{"formula": "galena (lead sulfide)", "case": "calcium replacing lead (Ca_Pb)", "xc": "DD-RSH-CAM", "nearest-neighbour Ca–S distance, charge state 0 [Å]": 2.86, "off-center distance of the Ca dopant, charge state 0 [Å]": 0.01}
{"formula": "stibnite antimony trisulfide", "sg": "Pnma, no. 62", "case": "calcium replacing antimony (Ca_Sb), on the 4c site with 6 S neighbours at a mean 2.84 Å", "xc": "DFT-HSE06", "nearest-neighbour Ca–S distance, charge state +1 [Å]": 2.79, "off-center distance of the Ca dopant, charge state +1 [Å]": 0.71, "nearest-neighbour Ca–S distance, charge state -1 [Å]": 2.82, "off-center distance of the Ca dopant, charge state -1 [Å]": 0.40}